Simulation summary

Formula	Symmetry	Method	r2SCAN electron mean free path at 300 K [nm]
Ti6Ge5	Ibam	phonons alone in r2SCAN, at 300 K	1.5
Zr2TiN	Immm	phonons alone in r2SCAN, at 300 K	5.0
CaNi2GeAs	I4mm	phonons alone in r2SCAN, at 300 K	4.6